Simulation summary

According to an optimally tuned hybrid with spin-orbit coupling, orthorhombic KSnOF₃ (Pnma) has a calculated band-gap energy of 6.7 eV.
According to HSE06, monoclinic Sr₃Sc₂N₄ (C2/c) has a calculated band-gap energy of 3.0 eV.
At the HSE06 level, tetragonal LiCuGa₂S₄ (I4̄2m) shows a calculated band-gap energy of 2.4 eV.
At the HSE06 level, half-Heusler ThPtSn shows a calculated band-gap energy of 1.1 eV.
According to HSE06, Ga5SbAs4 (P21) has a calculated band-gap energy of 1.3 eV.
At the HSE06 level, monoclinic CdAsSe₂Br (C2/m) shows a calculated band-gap energy of 1.5 eV.
At the HSE06 level, orthorhombic GdTiTaO₆ (P2₁2₁2₁) shows a calculated band-gap energy of 4.9 eV.
At the HSE06 level, triclinic Sr₃SnNb₈O₂₄ (P1) shows a calculated band-gap energy of 3.0 eV.
At the r2SCAN level, cubic HfNi₄Ag (F4̄3m) shows a calculated band-gap energy of 0.0 eV.
According to r2SCAN, triclinic WO₃ has a calculated band-gap energy of 2.1 eV. Experimentally, it has a band gap of 2.6 eV (δ (triclinic), before transition to ε phase near -40 C).
According to r2SCAN+rVV10, monoclinic Na₃CuSc₂In₂S₈ (P2/m) has a calculated band-gap energy of 1.4 eV.
According to HSEsol, cubic Cs₂InAlF₆ (Fm3̄m) has a calculated band-gap energy of 5.4 eV.
At the r2SCAN level, monoclinic V₂O₃(SO₄)₂ (P2₁/c) shows a calculated band-gap energy of 2.5 eV.
At the r2SCAN level, YAu3 (Cmcm) shows a calculated band-gap energy of 0.0 eV.
According to PBEsol, Ta11CrGe24 (C222) has a calculated band-gap energy of 0.0 eV.
According to HSE06, LiAc3GeTe3 (I4132) has a calculated band-gap energy of 0.6 eV.